Calculated properties

When TiSe2/ML ZrS3 is calculated with r²SCAN+rVV10, the unrelaxed work of separation W_sep is 0.271 J/m2, the equilibrium interlayer distance d_eq is 3.35 Å, the contact work function is 5.50 eV and the vacuum level with the sheet relative to that without it is -0.102 eV. We ran r²SCAN+rVV10 with HSE06 band edges on monolayer ScOBr stacked on monolayer GaSe (remark: this method failed a lab check: barrier for holes) and found that its valence band lineup (GaSe measured from ScOBr) is 1.76 eV. We ran r²SCAN+rVV10 on P63/mmc NiSb(0001) on Fm-3m CaF2(111) and found that its shortest nearest-neighbor distance across the interface is 1.98 Å and its interface dipole is 1.80 eV. We ran r²SCAN+rVV10 on F-43m BeS(111)B on P63/mmc InGaO3(0001) and found that its work of separation is 1.59 J/m2, its shortest nearest-neighbor distance across the interface is 1.51 Å and its interface dipole is 0.128 eV. When YOF(0001) (R-3m)/Ca3GeO(110) (Imma) is calculated with r²SCAN+rVV10 with HSE06 band edges, the valence band lineup (YOF measured from Ca3GeO) is -5.49 eV and the conduction band lineup (YOF measured from Ca3GeO) is 0.556 eV. When NiTaO4 in I41md is calculated with r2SCAN, the ρ is 7.93 g/cm³, the energy above the convex hull of competing phases is 55 meV atom⁻¹ and the cohesion energy is 6.19 eV/atom. When Fm-3m Al(111) on I4/mmm CsAuCl3(112) is calculated with r²SCAN+rVV10 (remark: this method failed a lab check: work of separation), the work of separation is 1.35 J/m2. When the HfO2(110) (Fm-3m)/InAs(110) (F-43m) interface, fit 2 is calculated with r²SCAN+rVV10, the work of separation is 0.788 J/m2, the shortest nearest-neighbor distance across the interface is 2.06 Å and the interface dipole is -1.61 eV.